DFT results

[r²SCAN+rVV10 shifted to the HSE06 gap] Ag3InAl2Se6 [I-4]: refractive index at 589 nm (across c) = 2.86, refractive index at 589 nm (along c) = 2.77